Relaxed structures from a DFT study of a Ga vacancy near the interface of Al2SiO5 on GaN(0001)

They can include metastable forms and reference structures, such as a clean host or a free molecule. Learned potentials proposed many of the starting structures, and made any amorphous part.

A periodic cell (Al30Ga74H4N75O76Si15, charge +1, net moment 4 μB), relaxed in r2SCAN:
274
Lattice="11.4785 0 0 -0.4415 11.47 0 0.5053 -0.5656 23.5528" pbc="T T T"
N 3.593 0.924 0.02
N 7.245 8.609 0.034
N 1 10.136 0.032
N 0.475 1.664 0.054
N 2.702 3.963 0.079
N 8.081 5.554 0.071
N 10.289 7.847 0.054
N 9.389 10.874 0.07
Ga 8.464 0.725 0.49
Ga 5.389 1.493 0.486
Ga 7.578 3.733 0.535
Ga 3.642 7.535 0.522
Ga 5.854 9.836 0.545
Ga 10.693 3.004 0.638
Ga 4.512 4.515 0.568
Ga 1.42 5.294 0.614
Ga 9.886 6.005 0.594
Ga 6.704 6.83 0.609
Ga 0.59 8.333 0.644
Ga 2.822 10.555 0.576
Ga 2.249 2.191 0.677
Ga 8.945 9.083 0.707
Ga -0.324 11.38 0.708
N 8.479 0.688 2.476
N 5.402 1.444 2.471
N 7.607 3.739 2.505
N 4.516 4.498 2.549
N 3.622 7.563 2.53
N 5.854 9.886 2.515
N 2.762 10.621 2.545
N 2.299 2.19 2.605
N 10.698 2.98 2.588
N 1.431 5.294 2.569
N 9.837 6.04 2.558
N 6.732 6.812 2.577
N 0.568 8.335 2.581
N 8.958 9.102 2.627
N -0.337 11.379 2.63
Ga 5.844 3.225 3.139
Ga 4.953 6.29 3.137
Ga 6.723 0.19 3.157
Ga 3.651 0.926 3.184
Ga 0.536 1.7 3.239
Ga 8.919 2.467 3.162
Ga 2.75 3.995 3.171
Ga 11.15 4.766 3.202
Ga 8.061 5.521 3.154
Ga 1.885 7.061 3.211
Ga 10.281 7.817 3.217
Ga 7.166 8.604 3.176
Ga 4.088 9.348 3.152
Ga 1.012 10.116 3.225
Ga 9.359 10.9 3.212
N 6.728 0.187 5.127
N 8.933 2.464 5.126
N 5.848 3.229 5.104
N 2.743 3.99 5.136
N 8.063 5.517 5.117
N 4.957 6.292 5.13
N 7.166 8.608 5.133
N 4.082 9.36 5.123
N 3.639 0.935 5.152
N 0.547 1.696 5.191
N 11.154 4.759 5.155
N 1.871 7.059 5.162
N 10.275 7.83 5.172
N 0.998 10.12 5.18
N 9.374 10.894 5.164
Ga 7.607 3.736 5.748
Ga 4.518 4.507 5.71
Ga 6.728 6.805 5.693
Ga 3.65 7.572 5.736
Ga 11.583 -0.089 5.817
Ga 8.492 0.692 5.782
Ga 5.4 1.458 5.766
Ga 2.317 2.212 5.8
Ga 10.695 2.977 5.777
Ga 1.439 5.272 5.783
Ga 9.828 6.035 5.76
Ga 0.564 8.341 5.816
Ga 8.934 9.104 5.777
Ga 5.836 9.873 5.77
Ga 2.764 10.622 5.807
N 4.451 4.293 7.638
N 6.955 6.877 7.612
N 8.505 0.69 7.739
N 5.388 1.464 7.724
N 10.702 2.977 7.735
N 7.611 3.729 7.714
N 1.438 5.276 7.743
N 9.852 6.035 7.711
N 3.485 7.728 7.657
N 8.943 9.106 7.739
N 5.829 9.882 7.736
N 11.575 -0.095 7.788
N 2.305 2.205 7.78
N 0.569 8.36 7.779
N 2.752 10.626 7.782
Ga 6.729 0.206 8.345
Ga 8.091 5.498 8.317
Ga 3.645 0.933 8.412
Ga 0.521 1.694 8.395
Ga 8.948 2.469 8.376
Ga 5.862 3.235 8.386
Ga 2.717 4.007 8.423
Ga 11.158 4.752 8.363
Ga 1.862 7.039 8.419
Ga 10.271 7.824 8.357
Ga 7.162 8.634 8.373
Ga 9.36 10.879 8.424
Ga 4.092 9.368 8.452
Ga 0.995 10.141 8.47
N 8.077 5.542 10.233
N 6.713 0.226 10.268
N 8.947 2.494 10.338
N 5.815 3.265 10.32
N 11.172 4.756 10.316
N 1.889 7.055 10.343
N 10.296 7.813 10.292
N 7.142 8.581 10.299
N 3.638 0.918 10.383
N 0.498 1.692 10.358
N 2.735 4.005 10.379
N 4.069 9.307 10.391
N 9.309 10.862 10.403
N 0.977 10.175 10.484
N 4.929 6.262 10.706
Ga 5.404 1.455 10.948
Ga 2.278 2.195 10.897
Ga 7.6 3.793 10.87
Ga 9.839 6.042 10.865
Ga 6.761 6.794 10.882
Ga 0.56 8.333 10.948
Ga 5.842 9.889 10.917
Ga 8.44 0.716 10.972
Ga 10.698 3.006 10.989
Ga 1.429 5.302 10.995
Ga 8.915 9.028 11.009
Ga 11.484 -0.062 11.058
Ga 4.484 4.445 11.105
Ga 2.804 10.602 11.127
Ga 3.579 7.582 11.183
H 9.017 8.661 12.486
O 6.009 10.364 12.617
O 7.555 3.837 12.712
O 9.79 5.672 12.705
O 6.859 6.434 12.678
O 0.905 8.183 12.746
O 8.346 1.088 12.837
O 5.448 1.817 12.8
O 2.226 2.077 12.753
O 11.082 0.369 12.908
O 11.098 3.154 12.889
O 1.187 5.444 12.89
O 3.301 10.398 12.882
O 4.129 4.133 12.956
O 3.537 7.133 12.958
Al 7.106 2.259 13.42
Al 0.609 1.772 13.528
Al 11.129 4.824 13.511
Al 8.192 5.427 13.523
Al 3.855 2.218 13.626
Al 9.5 0.178 13.895
Al 2.154 6.618 13.858
O 8.134 10.087 14.018
Si 6.447 10.083 14.107
Si 0.533 8.81 14.185
Al 6.342 7.042 14.293
O 1.325 10.19 14.44
Si 2.867 10.764 14.382
Si 4.281 4.73 14.491
O 10.479 8.878 14.497
O 3.454 0.861 14.636
O 8.118 7.024 14.629
O 5.934 8.651 14.624
O 5.57 5.578 14.834
O 8.78 4.462 14.873
Al 8.824 8.628 14.869
O 7.097 2.409 15.086
O 2.959 5.492 15.138
O 1.142 7.531 15.087
O 6.471 -0.275 15.167
O 0.789 1.737 15.2
O 4.088 3.221 15.169
O 11.201 5.239 15.283
O 9.726 0.758 15.47
O 3.549 10.257 15.846
Si 9.768 4.748 16.046
O 8.606 9.227 16.435
Al 0.086 6.754 16.453
Al 1.062 0.828 16.582
Si 6.67 2.441 16.585
Al 5.609 -0.374 16.66
Al 3.628 2.403 16.798
O 5.306 1.521 16.859
O 10.108 3.367 16.877
O 0.751 10.579 16.875
Al 9.493 1.367 17.02
O 1.776 3.509 17.007
Al 2.777 5.046 17.012
O 9.689 6.113 16.96
O 6.607 3.899 17.22
O 2.688 0.974 17.308
O 1.456 6.188 17.435
O 11.143 8.154 17.409
Al 2.65 10.632 17.393
O 7.776 1.61 17.526
Al 11.714 3.24 17.733
O 3.886 6.613 17.703
O 6.703 6.793 17.726
O 4.014 3.893 17.778
Si 8.134 9.705 17.847
O 6.522 10.136 17.763
O 11.308 1.39 17.892
Si 0.38 9.428 17.975
O 9.36 -0.277 18.238
Al 8.422 6.741 18.234
O 2.015 9.06 18.196
O 4.201 10.807 18.218
Si 5.318 6.908 18.528
Al 2.408 7.337 18.457
Al 5.576 4.092 18.605
O 8.428 8.449 18.841
O 11.315 4.108 19.188
Al 5.434 10.073 19.224
O 11.236 10.195 19.216
Al 10.744 0.149 19.262
O 8.814 5.309 19.271
O 4.959 8.31 19.286
Al 7.542 1.722 19.384
O 9.165 2.54 19.445
O 6.208 2.819 19.64
O 5.393 5.595 19.556
Si 9.748 4.09 19.67
O 7.087 0.078 19.958
O 2.069 6.965 20.058
O 10.682 0.899 20.91
O 5.354 10.026 21.087
O 1.75 -0.372 21.292
O 7.666 1.962 21.344
O 1.419 2.563 21.295
O 10.106 3.813 21.298
O 2.333 4.722 21.3
O 9.393 7.3 21.29
O 6.361 7.496 21.341
O 8.049 9.863 21.339
O 4.614 2.605 21.412
O 0.238 8.645 21.444
O 2.936 9.045 21.356
Al 9.437 2.137 21.54
Si 6.245 2.929 21.508
Al 0.46 4.227 21.545
O 6.704 4.472 21.501
Al 5.679 5.872 21.499
O 0.28 6.018 21.463
Si 2.428 6.349 21.494
O 4.06 6.675 21.505
Al 4.614 8.434 21.515
Si 6.76 10.807 21.474
Al 7.938 8.143 21.678
Al 0.836 0.988 21.751
Al 3.053 3.2 21.782
Si 10.878 7.313 21.847
Si 1.525 9.591 21.805
H 4.049 0.36 22.552
H 8.55 5.002 22.604
H 9.899 10.233 22.604
N 7.184 -0.342 23.251
N 9.472 1.931 23.432
N 6.32 2.69 23.416
N 2.319 6.52 23.366
N 11.698 4.166 23.499
N 5.482 5.716 23.53
N 4.635 8.737 23.489

A periodic cell (Al30Ga74H4N75O76Si15, charge +2, net moment 1 μB), relaxed in r2SCAN:
274
Lattice="11.4785 0 0 -0.4415 11.47 0 0.5053 -0.5656 23.5528" pbc="T T T"
N 3.608 0.919 0.054
N 0.492 1.665 0.098
N 2.718 3.959 0.097
N 8.102 5.54 0.076
N 10.3 7.837 0.067
N 7.257 8.612 0.058
N 1.007 10.126 0.07
N 9.4 10.871 0.099
Ga 8.473 0.703 0.546
Ga 5.404 1.494 0.512
Ga 7.59 3.738 0.594
Ga 4.535 4.506 0.576
Ga 1.431 5.291 0.632
Ga 9.895 6.005 0.624
Ga 6.727 6.825 0.625
Ga 3.648 7.525 0.555
Ga 5.863 9.824 0.593
Ga 2.829 10.55 0.626
Ga 2.271 2.19 0.714
Ga 10.726 3.001 0.708
Ga 0.597 8.322 0.676
Ga 8.962 9.075 0.738
Ga -0.311 11.375 0.749
N 8.486 0.68 2.521
N 5.415 1.447 2.501
N 7.612 3.737 2.549
N 3.632 7.553 2.545
N 2.316 2.185 2.642
N 10.71 2.976 2.642
N 4.533 4.49 2.551
N 1.439 5.286 2.587
N 9.851 6.036 2.581
N 6.763 6.814 2.573
N 0.581 8.324 2.612
N 5.861 9.88 2.555
N 2.778 10.608 2.591
N 8.976 9.098 2.654
N -0.324 11.374 2.668
Ga 4.989 6.288 3.139
Ga 6.727 0.184 3.2
Ga 3.666 0.916 3.223
Ga 8.924 2.463 3.208
Ga 5.846 3.229 3.189
Ga 2.768 3.996 3.197
Ga 11.16 4.769 3.244
Ga 8.072 5.528 3.198
Ga 1.901 7.05 3.241
Ga 7.184 8.595 3.217
Ga 4.099 9.324 3.202
Ga 0.552 1.694 3.279
Ga 10.294 7.81 3.258
Ga 1.022 10.103 3.264
Ga 9.371 10.891 3.257
N 8.081 5.52 5.144
N 5.018 6.299 5.08
N 6.724 0.188 5.171
N 3.652 0.912 5.196
N 0.558 1.694 5.229
N 8.929 2.462 5.172
N 5.833 3.246 5.169
N 2.758 3.991 5.168
N 11.158 4.758 5.192
N 1.894 7.043 5.197
N 10.294 7.824 5.214
N 7.19 8.617 5.158
N 4.095 9.312 5.189
N 1.01 10.106 5.222
N 9.383 10.896 5.207
Ga 4.52 4.575 5.722
Ga 11.596 -0.095 5.848
Ga 8.49 0.686 5.824
Ga 5.405 1.465 5.811
Ga 2.335 2.206 5.816
Ga 10.699 2.976 5.804
Ga 7.611 3.757 5.782
Ga 1.439 5.263 5.816
Ga 9.829 6.035 5.813
Ga 6.759 6.818 5.806
Ga 3.696 7.494 5.759
Ga 8.948 9.099 5.827
Ga 5.858 9.858 5.806
Ga 2.783 10.586 5.844
Ga 0.586 8.32 5.852
N 4.408 4.794 7.703
N 6.865 6.87 7.673
N 3.736 7.23 7.735
N 11.605 -0.095 7.82
N 8.487 0.689 7.793
N 5.38 1.537 7.781
N 2.336 2.198 7.802
N 10.696 2.97 7.768
N 7.591 3.768 7.755
N 1.415 5.255 7.783
N 9.865 6.032 7.769
N 0.626 8.318 7.83
N 8.992 9.127 7.789
N 5.846 9.871 7.775
N 2.807 10.517 7.828
Ga 5.788 3.389 8.349
Ga 8.038 5.593 8.306
Ga 6.703 0.205 8.39
Ga 3.655 0.883 8.405
Ga 0.533 1.698 8.403
Ga 8.925 2.486 8.373
Ga 2.725 4.01 8.405
Ga 11.144 4.75 8.388
N 4.458 6.113 8.362
Ga 1.91 6.998 8.45
Ga 10.295 7.82 8.387
Ga 7.194 8.563 8.357
Ga 4.157 9.176 8.432
Ga 9.377 10.886 8.445
Ga 1.006 10.113 8.483
N 5.777 3.306 10.305
N 8.06 5.553 10.281
N 7.156 8.586 10.327
N 6.695 0.212 10.37
N 3.618 0.897 10.386
N 0.498 1.705 10.377
N 8.951 2.506 10.354
N 2.759 4.013 10.371
N 11.188 4.774 10.363
N 1.993 7.054 10.425
N 10.322 7.812 10.351
N 4.107 9.252 10.384
N 9.315 10.881 10.439
N 0.95 10.154 10.504
Ga 7.583 3.779 10.792
Ga 5.361 1.484 10.914
Ga 2.278 2.203 10.89
Ga 9.833 6.043 10.879
Ga 6.797 6.822 10.932
Ga 8.454 0.736 10.973
Ga 10.706 3.021 11.005
Ga 1.461 5.294 11.006
O 5.003 6.271 11.04
Ga 0.6 8.309 10.986
Ga 8.931 9.044 11.029
Ga 5.856 9.871 10.961
Ga 11.484 -0.041 11.088
Ga 4.479 4.477 11.108
Ga 2.785 10.564 11.055
Ga 3.673 7.599 11.267
H 8.965 8.737 12.529
O 7.444 3.805 12.669
O 9.735 5.638 12.741
O 8.244 1.131 12.841
O 5.363 1.757 12.807
O 2.179 2.11 12.751
O 7.018 6.608 12.824
O 0.935 8.033 12.807
O 5.817 9.798 12.792
O 3.097 10.188 12.803
O 11.005 0.505 12.934
O 11.091 3.232 12.922
O 4.076 4.134 12.925
O 1.306 5.479 12.927
O 3.842 7.289 13.234
Al 6.983 2.25 13.401
Al 8.078 5.289 13.386
Al 11.197 4.917 13.483
Al 0.59 1.847 13.562
Al 3.766 2.085 13.643
Al 2.213 6.723 13.928
Al 5.67 7.111 13.904
Al 9.469 0.414 13.951
O 8.158 10.309 14.03
Si 0.36 8.699 14.184
Si 6.518 9.986 14.195
O 0.953 10.196 14.229
Si 2.597 10.589 14.273
O 3.297 0.678 14.534
Si 4.209 4.657 14.464
O 10.286 8.447 14.471
O 5.49 5.574 14.73
O 6.766 8.394 14.725
Al 8.682 8.866 14.939
O 8.447 4.993 15.033
O 7.089 2.477 15.064
O 4.017 3.146 15.123
O 2.949 5.492 15.144
O 11.112 5.302 15.238
O 1.123 7.569 15.154
O 0.737 1.819 15.251
O 5.922 10.961 15.292
O 9.612 0.895 15.568
O 3.183 9.869 15.599
Si 9.673 4.9 16.014
Al 1.073 0.775 16.544
Al 0.078 6.812 16.542
O 8.784 9.389 16.522
Si 6.629 2.528 16.561
O 10.034 3.44 16.674
O 5.265 1.637 16.811
Al 3.555 2.448 16.827
O 0.681 10.535 16.754
Al 6.152 -0.059 16.956
O 1.886 3.517 16.956
Al 2.836 5.101 17.035
O 9.723 6.221 16.998
O 2.728 0.904 17.217
Al 9.451 1.488 17.165
Al 2.823 10.575 17.175
O 6.735 3.926 17.282
O 7.553 1.379 17.449
O 1.491 6.205 17.434
Al 0.242 3.255 17.453
O 11.239 8.172 17.579
O 4.091 3.934 17.745
O 3.914 6.628 17.684
O 11.354 1.443 17.826
O 6.763 6.832 17.793
O 6.704 10.132 17.934
Si 0.478 9.508 17.989
Si 8.311 9.738 17.989
O 4.381 10.809 18.031
O 2.12 9.146 18.175
Al 8.473 6.733 18.329
O 9.418 -0.206 18.37
Si 5.341 6.91 18.534
Al 2.432 7.39 18.454
Al 5.625 4.111 18.63
O 11.308 4.112 18.906
O 8.585 8.432 18.892
O 9.176 2.49 19.001
O 8.827 5.235 19.249
Al 5.43 10.017 19.235
O 11.384 10.34 19.215
Al 10.86 0.268 19.269
O 4.932 8.307 19.261
Al 7.573 1.724 19.422
Si 9.805 4.003 19.488
O 6.24 2.822 19.642
O 5.399 5.605 19.563
O 2.085 6.97 20.049
O 7.045 0.146 20.055
O 10.725 0.948 20.937
O 10.2 3.682 21.104
O 5.343 10.006 21.084
O 7.829 2.114 21.264
O 1.464 2.566 21.318
O 2.342 4.733 21.312
O 9.386 7.282 21.312
O 8.033 9.85 21.327
O 1.783 -0.373 21.355
O 4.664 2.676 21.416
O 6.36 7.514 21.351
O 2.931 9.018 21.393
Si 6.303 2.975 21.512
O 6.743 4.518 21.497
Al 5.688 5.889 21.53
O 0.262 5.997 21.45
Si 2.441 6.363 21.494
O 4.07 6.679 21.515
O 0.237 8.642 21.46
Si 6.747 10.785 21.504
Al 0.491 4.219 21.585
Al 4.61 8.435 21.584
Al 9.53 2.122 21.696
Al 7.943 8.139 21.715
Al 0.886 0.997 21.797
Al 3.089 3.22 21.8
Si 1.526 9.58 21.846
Si 10.878 7.3 21.858
H 4.053 0.342 22.587
H 8.553 4.984 22.607
H 9.915 10.234 22.632
N 7.195 -0.341 23.266
N 6.365 2.68 23.398
N 2.324 6.517 23.375
N 9.495 1.926 23.527
N 11.694 4.152 23.51
N 5.496 5.714 23.541
N 4.644 8.736 23.525

A periodic cell (Al30Ga74H4N75O76Si15, charge +1), relaxed in r2SCAN:
274
Lattice="11.4785 0 0 -0.4415 11.47 0 0.5053 -0.5656 23.5528" pbc="T T T"
N 3.605 0.915 0.041
N 0.49 1.656 0.093
N 2.713 3.958 0.092
N 8.094 5.536 0.084
N 10.295 7.832 0.069
N 7.249 8.591 0.07
N 1.001 10.121 0.068
N 9.398 10.857 0.101
Ga 8.479 0.7 0.541
Ga 5.4 1.487 0.505
Ga 7.592 3.726 0.588
Ga 4.531 4.499 0.579
Ga 1.43 5.293 0.636
Ga 9.889 6 0.632
Ga 3.639 7.518 0.563
Ga 5.858 9.811 0.603
Ga 2.823 10.548 0.628
Ga 2.269 2.187 0.712
Ga 10.73 2.996 0.706
Ga 6.708 6.809 0.651
Ga 0.595 8.317 0.683
Ga 8.953 9.064 0.751
Ga -0.315 11.369 0.754
N 8.487 0.666 2.51
N 5.41 1.433 2.482
N 7.616 3.716 2.538
N 4.53 4.478 2.544
N 3.624 7.549 2.545
N 2.311 2.178 2.633
N 10.713 2.968 2.634
N 1.439 5.284 2.583
N 9.846 6.024 2.587
N 6.74 6.792 2.607
N 0.57 8.319 2.615
N 5.859 9.869 2.558
N 2.766 10.606 2.584
N 8.959 9.082 2.669
N -0.335 11.363 2.671
Ga 6.724 0.18 3.196
Ga 3.661 0.912 3.229
Ga 8.931 2.443 3.204
Ga 5.841 3.212 3.187
Ga 2.768 3.988 3.211
Ga 11.167 4.758 3.247
Ga 8.069 5.499 3.195
Ga 4.946 6.269 3.185
Ga 7.165 8.583 3.232
Ga 4.085 9.324 3.212
Ga 0.554 1.683 3.286
Ga 1.897 7.048 3.263
Ga 10.288 7.801 3.269
Ga 1.016 10.096 3.276
Ga 9.364 10.877 3.267
N 5.847 3.207 5.131
N 4.948 6.275 5.13
N 6.732 0.179 5.156
N 3.644 0.918 5.191
N 0.555 1.673 5.228
N 8.951 2.419 5.161
N 2.75 3.983 5.156
N 11.162 4.741 5.191
N 8.073 5.478 5.152
N 1.88 7.049 5.198
N 10.272 7.811 5.223
N 7.154 8.585 5.203
N 4.082 9.345 5.163
N 0.996 10.096 5.226
N 9.37 10.862 5.218
Ga 6.712 6.763 5.684
Ga 8.484 0.656 5.841
Ga 5.401 1.448 5.822
Ga 2.329 2.213 5.838
Ga 10.708 2.957 5.811
Ga 7.607 3.681 5.766
Ga 4.522 4.504 5.836
Ga 1.459 5.266 5.82
Ga 9.834 6.011 5.796
Ga 8.924 9.073 5.841
Ga 5.819 9.877 5.81
Ga 11.586 -0.11 5.86
Ga 3.666 7.551 5.88
Ga 0.575 8.312 5.88
Ga 2.766 10.6 5.864
N 6.826 6.422 7.633
N 7.631 3.551 7.726
N 4.511 4.424 7.704
N 3.598 7.651 7.747
N 11.564 -0.111 7.833
N 8.491 0.613 7.821
N 5.382 1.444 7.786
N 2.287 2.211 7.806
N 10.711 2.959 7.774
N 1.454 5.281 7.775
N 9.851 5.995 7.751
N 0.532 8.326 7.845
N 8.895 9.068 7.811
N 5.77 9.986 7.766
N 2.728 10.636 7.837
Ga 5.787 3.265 8.344
Ga 8.189 5.247 8.327
Ga 6.684 0.234 8.448
Ga 3.619 0.941 8.412
Ga 0.542 1.682 8.414
Ga 8.982 2.377 8.396
Ga 2.823 4.038 8.37
Ga 11.207 4.739 8.38
Ga 1.973 7.056 8.407
Ga 10.249 7.792 8.413
Ga 4.059 9.302 8.438
Ga 7.113 8.919 8.522
Ga 0.984 10.11 8.487
Ga 9.382 10.84 8.478
N 6.364 7.126 8.55
N 8.092 5.471 10.232
N 5.8 3.253 10.327
N 3.605 0.931 10.398
N 0.495 1.701 10.396
N 8.961 2.465 10.375
N 2.741 4.014 10.365
N 11.183 4.764 10.355
N 1.942 7.059 10.398
N 10.296 7.802 10.369
N 7.184 8.702 10.439
N 4.081 9.306 10.432
N 6.677 0.178 10.471
N 0.947 10.16 10.537
N 9.329 10.867 10.474
Ga 6.734 6.803 10.615
Ga 7.582 3.732 10.82
O 4.922 6.248 10.839
Ga 2.268 2.227 10.9
Ga 9.821 6.027 10.873
Ga 8.454 0.709 11.009
Ga 5.345 1.475 10.964
Ga 10.707 3.017 11.009
Ga 4.476 4.454 11.042
Ga 1.459 5.3 10.976
Ga 0.588 8.307 10.983
Ga 11.49 -0.035 11.114
Ga 8.953 9.042 11.118
Ga 5.794 9.85 11.108
Ga 2.772 10.612 11.088
Ga 3.63 7.585 11.16
O 7 6.652 12.606
H 9.108 8.729 12.603
O 7.448 3.822 12.688
O 9.705 5.67 12.729
O 2.167 2.146 12.781
O 1.007 8.115 12.818
O 3.262 10.528 12.848
O 8.235 1.136 12.868
O 5.367 1.773 12.854
O 11.078 3.257 12.933
O 4.091 4.149 12.897
O 1.273 5.524 12.905
O 10.999 0.524 12.969
O 5.784 9.348 12.962
O 3.805 7.312 13.105
Al 8.004 5.374 13.337
Al 6.989 2.275 13.42
Al 11.172 4.956 13.455
Al 0.575 1.881 13.586
Al 3.781 2.227 13.641
Al 5.71 7.295 13.669
Al 2.216 6.774 13.864
Al 9.456 0.42 13.969
O 8.164 10.295 14.009
Si 0.466 8.801 14.205
O 1.069 10.302 14.193
Si 6.578 9.856 14.284
Si 2.677 10.788 14.314
Si 4.277 4.775 14.404
O 10.396 8.56 14.504
O 5.534 5.743 14.558
O 3.292 0.887 14.67
O 6.964 8.307 14.811
O 8.412 5.078 14.986
Al 8.776 8.879 14.968
O 7.123 2.47 15.087
O 4.131 3.278 15.124
O 2.994 5.564 15.094
O 11.097 5.35 15.213
O 1.189 7.633 15.162
O 0.652 1.838 15.294
O 5.941 10.877 15.308
O 9.564 0.866 15.596
O 3.234 10.019 15.625
Si 9.634 4.943 15.965
Al 1.006 0.709 16.529
Al 0.095 6.816 16.507
O 8.865 9.451 16.54
Si 6.582 2.519 16.554
O 9.987 3.459 16.581
Al 3.515 2.413 16.741
O 0.461 10.475 16.662
O 5.23 1.601 16.76
O 1.894 3.514 16.813
Al 6.186 -0.069 16.962
Al 2.851 5.085 16.976
O 9.701 6.254 16.961
O 2.654 0.857 17.25
Al 9.42 1.491 17.178
Al 2.9 10.612 17.236
Al 0.231 3.227 17.271
O 6.665 3.915 17.281
O 1.507 6.182 17.384
O 7.505 1.361 17.46
O 11.287 8.104 17.649
O 3.918 6.624 17.669
O 11.321 1.44 17.796
O 4.032 3.88 17.763
O 6.767 6.82 17.82
Si 0.451 9.509 17.948
O 6.728 10.11 17.933
Si 8.34 9.743 17.999
O 2.116 9.182 18.109
O 4.431 10.843 18.087
Al 8.482 6.73 18.317
O 9.401 -0.194 18.414
Al 2.407 7.39 18.405
Si 5.335 6.897 18.535
Al 5.562 4.079 18.64
O 11.316 4.078 18.756
O 9.164 2.49 18.947
O 8.607 8.427 18.884
O 8.866 5.23 19.217
O 11.412 10.36 19.191
Al 10.876 0.282 19.252
O 4.94 8.304 19.256
Al 5.475 10.001 19.253
Al 7.575 1.716 19.424
Si 9.847 3.993 19.409
O 6.235 2.807 19.644
O 5.367 5.586 19.561
O 2.09 6.982 20.014
O 7.065 0.135 20.075
O 10.737 0.953 20.923
O 10.254 3.676 21.03
O 5.353 9.993 21.094
O 7.854 2.137 21.245
O 1.472 2.565 21.323
O 2.338 4.738 21.296
O 9.384 7.26 21.319
O 8.035 9.82 21.338
O 1.787 -0.375 21.352
O 4.666 2.705 21.41
O 0.288 6.011 21.447
O 6.354 7.501 21.352
O 2.924 9.012 21.39
Si 6.311 2.983 21.505
O 6.75 4.526 21.489
Al 5.672 5.88 21.529
Si 2.422 6.372 21.47
O 4.056 6.679 21.508
O 0.225 8.647 21.459
Si 6.758 10.767 21.519
Al 0.503 4.221 21.591
Al 4.603 8.428 21.589
Al 9.553 2.14 21.676
Al 7.937 8.111 21.73
Al 0.892 0.996 21.794
Al 3.09 3.23 21.798
Si 1.52 9.578 21.847
Si 10.877 7.3 21.862
H 4.045 0.334 22.574
H 8.533 4.995 22.616
H 9.916 10.212 22.635
N 7.201 -0.349 23.269
N 6.367 2.673 23.384
N 2.318 6.517 23.369
N 9.503 1.924 23.507
N 11.689 4.152 23.505
N 5.487 5.708 23.537
N 4.639 8.73 23.526
